Simulation summary

| crystal | case | method | remark | result |
|---|---|---|---|---|
| substitutional Br on one Si site 1.4 Å below the Si-terminated NiSi2(111) surface | off-site relaxation of Br | RPBE on rescaled rev-vdW-DF2 geometries | the same calculation in rev-vdW-DF2 missed its lab check on pure metals; metastable, as the impurity lies over 1 eV lower away from the site | substitution energy (Br taken from gaseous HBr minus ½ H2, Si returned to solid Si) 3.46 eV; segregation energy (from the like site 4.6 Å deep, negative if this site is favored) -0.25 eV |
| zinc incorporated substitutionally at one site in the highest atomic plane of the stepped rhodium (211) surface | - | r2SCAN+rVV10 on rescaled rev-vdW-DF2 geometries | the same calculation in rev-vdW-DF2 missed its lab check on pure metals; the slab may have a lower magnetic state | substitution energy (Zn taken from solid Zn, Rh returned to solid Rh) -1.43 eV; segregation energy (from the like site 4.5 Å deep, negative if this site is favored) -1.01 eV |
| substitutional Mg impurity at a lattice site 3.0 Å beneath the (100) surface of Mo | - | BEEF-vdW on rescaled rev-vdW-DF2 geometries | the same calculation in rev-vdW-DF2 missed its lab check on pure metals | substitution energy (Mg taken from solid Mg, Mo returned to solid Mo) 0.67 eV |
| F substituting for one Al atom in the outermost atomic layer of Al-terminated Al3Ti(110) | off-site relaxation of F | r2SCAN+rVV10 on rescaled rev-vdW-DF2 geometries | the same calculation in rev-vdW-DF2 missed its lab check on pure metals | substitution energy (F taken from gaseous HF minus ½ H2, Al returned to solid Al) -0.59 eV; segregation energy (from the like site 5.4 Å deep, negative if this site is favored) -2.83 eV |